Computed values

Calculations on BaAg2SiTe4 (No. 23) with r2SCAN+rVV10 yield a fraction of incident sunlight absorbed by an opaque specimen of 70 %, a light transmittance τv of a 10 nm layer of 54 %, a bandwidth of hyperbolic dispersion of 0.00 eV and a mean imaginary dielectric constant ε₂ due to interband transitions at wavelengths of 800 to 2500 nm of 0.35.

Calculations on Y2PdAs2 (No. 186) with r2SCAN yield a fraction of incident sunlight absorbed by an opaque specimen of 55 %, a light transmittance τv of a 10 nm layer of 35 %, a bandwidth of hyperbolic dispersion of 0.00 eV and a mean imaginary dielectric constant ε₂ due to interband transitions at wavelengths of 800 to 2500 nm of 8.5.

With r2SCAN, we obtain for La4Os6O19 (No. 197) a fraction of incident sunlight absorbed by an opaque specimen of 76 %, a light transmittance τv of a 10 nm layer of 83 % and a mean imaginary dielectric constant ε₂ due to interband transitions at wavelengths of 800 to 2500 nm of 8.2.

Calculations on LaPdBi (No. 186) with r2SCAN+rVV10 yield a fraction of incident sunlight absorbed by an opaque specimen of 52 %, a light transmittance τv of a 10 nm layer of 19 %, a bandwidth of hyperbolic dispersion of 0.00 eV and a mean imaginary dielectric constant ε₂ due to interband transitions at wavelengths of 800 to 2500 nm of 9.3.